DFT results

| Crystal | Space group | Functional | Remark | Density [g/cc] | experiment |
|---|---|---|---|---|---|
| C13H10NO2P | C2 | r2SCAN+rVV10 | - | 1.44 | - |
| Mn2Sn(PO4)3 | R-3c | r2SCAN+U | - | 3.81 | - |
| Sr2Rh4Bi3Sb | P-4m2 | r2SCAN | - | 9.38 | - |
| LaScMgPt2 | I-4m2 | r2SCAN | - | 9.06 | - |
| NbFeIrZn | F-43m | r2SCAN | - | 11.7 | - |
| Rh3SbTe | Pmc21 | r2SCAN | - | 9.53 | - |
| Ti6O | P-31c | r2SCAN | elastically unstable | 4.73 | - |
| La2CoRuAl6 | Fm-3m | r2SCAN | - | 5.01 | - |
| MnPd4Zn5 | P4/mmm | r2SCAN | elastically unstable | 9.57 | - |
| beta-Ca2(SO4)2·H2O | - | r2SCAN | - | 2.68 | CaSO4(H2O)0.5 (alloy, bassanite, C2): density 2.74 g/cm³ (synthetic hemihydrate) |
| MgIrPtGa | F-43m | r2SCAN | elastically unstable | 13.9 | - |
| La4IrPd | P21/m | r2SCAN | elastically unstable | 7.92 | - |
| C8H6AgF6N4P | Fdd2 | r2SCAN+rVV10 | - | 2.43 | - |
| NiPtAu2 | P4mm | r2SCAN | - | 17.6 | - |
| BaCaZnS3 | Cmcm | r2SCAN | elastically unstable | 3.81 | - |
| Tl2CdMnF6 | Fm-3m | r2SCAN+U | - | 7.09 | - |
| SrMn4O8 | R-3m | r2SCAN+U | - | 4.06 | - |
| ThAu | Cmcm | r2SCAN | - | 13.5 | - |
| UGeTe | I4/mmm | r2SCAN | - | 9.48 | density 9.81 g/cm³ (tetragonal, X-ray density) |
| Ta5Se8 | C2/m | r2SCAN | - | 9.22 | - |
| Cs4PbO3 | P21 | r2SCAN+rVV10 | - | 5.73 | - |
| Ba2BiZrO6 | P-1 | r2SCAN | - | 7.08 | - |
| BaLaGaO4 | P21/m | r2SCAN | elastically unstable | 5.71 | - |
| CoPd3 | Pm-3m | r2SCAN | - | 11 | - |